Computed values

Task: estimate the transition-state theory with Eckart tunneling on PW6B95-D3(BJ)//ωB97X-D3(BJ) result for the vapor-phase protolysis WOF₄ + (CH₃)₂NNH₂ -> WO(CH₃N(CH₃)NH)F₃ + HF (remark: the same calculation in ωB97M-V missed its lab check on rates; overstated, as the saddle lies below the reactants).
Answer: log10(k_∞/cm³ molecule⁻¹ s⁻¹) at 100 °C -13.7, log10(k_∞/cm³ molecule⁻¹ s⁻¹) at 200 °C -14.1, log10(k_∞/cm³ molecule⁻¹ s⁻¹) at 300 °C -14.3 and log10(k_∞/cm³ molecule⁻¹ s⁻¹) at 400 °C -14.4

Task: estimate the r²SCAN+rVV10 result for antipolar orthorhombic (Pbca) ZrO2 with Ga on 6.25% of the cation sites and compensating vacancies on 1.56% of the O sites (clamped to the polar phase's (111) plane at +2% biaxial strain, in its own lowest orientation, one quasi-random Zr30Ga2O63 cell) (remark: not checked against measurements).
Answer: calculated energy gap (counting any defect levels) 4.15 eV

Q: What does TASK on r²SCAN geometries give for Si3Ge (P-4m2) with N on 1.04% of the Si sites (3.8×10²⁰ cm⁻³) (ordered alloy, periodic array of neutral dopants, site beside 4 Si, at the undoped r2SCAN lattice, site symmetry m, no spin-orbit coupling) (remark: not checked against measurements; another form is close in energy, and other methods may prefer it)?
A: The CB velocity ratio (doped/undoped, corrected for zone folding, at the E_F expected for 1 e⁻ per dopant) is 0.94, the spectral weight of the unfolded conduction band at the level corresponding to one electron per dopant is 91 %, the site-projected CB weight on N (at the filling level for 1 electron/dopant) is 0.4 % and the replaced-atom character of the undoped conduction band at the energy corresponding to a filling of one electron per dopant is 0.3 %.

Task: estimate the HSE06 on r²SCAN geometries result for an O atom (bonded to 4 In; 2.64 Å from the defect) at an O vacancy holding one H (charge +1; as H on metal; the missing O was bonded to 4 In; nearest metals In at 2.0 Å, In at 2.2 Å, In at 2.4 Å, In at 2.6 Å and In at 3.3 Å) in a-InGaO (In:Ga = 3:1) (remark: such values missed their lab check; a learned potential made the glass).
Answer: ¹⁷O quadrupole coupling constant (C_Q) 1.38 MHz

Task: estimate the DFT-r2SCAN result for vacancy-assisted diffusion of substitutional sulfur on arsenic sites in GaAs (path: the lowest for long-range travel, charge -2).
Answer: barrier height for migration 3.13 eV

Task: estimate the transition-state theory on r²SCAN+rVV10 result for the reaction AlCl3(g) + H* → AlCl2* + HCl(g) (exchange with a surface group; the molecule's Cl atom bonds to the surface group's H atom, and the rest of the molecule stays on the surface) at a surface N adatom on N-adatom 2×2 surface of InN(0001), covered with H (1.30 nm² cell) (remark: not checked against measurements; a lower path may exist; the products lie above the transition state; the saddle may be that of another motion).
Answer: log10 k_ads→TS (k in s⁻¹) at 400 °C -9.4, log10 k_ads→TS (k in s⁻¹) at 550 °C -5.1 and log10 k_ads→TS (k in s⁻¹) at 700 °C -2.2

Task: estimate the r²SCAN+rVV10 result for the etch step (*CH2)SiF3 + HF(g) + H2O(g) → *CH3 + H2O(g) + SiF4(g) (HF breaking the last Si-C back bond, with H2O as the proton's relay) on α-cristobalite SiO₂(101) at a single-silanol coverage of 4.9 groups/nm² (1.63 nm² cell).
Answer: pre-reaction highest occupied energy level of the slab with respect to vacuum -8.29 eV, slab conduction band minimum (CBM) including surface states, relative to vacuum, before reaction -1.57 eV and transition-state shift in the cell's outward dipole moment, referenced to the surface before the step -0.16 e Å

Q: What does r²SCAN-D4/SMD//B3LYP-D4 give for joint attack of aqueous HF and H₃O⁺ on cluster-modeled low-k organosilicate (Si(CH₃)F₂-OSiH₃) with Si-O bond rupture (3 further explicit waters, etchant at 1 mol/L, its parts already together, an alternative to the lowest path found, associative path) (remark: this method missed its lab check)?
A: The Δ‡G at 25 °C (greatest increase from the reactants or any preceding local minimum) is 65.2 kJ/mol.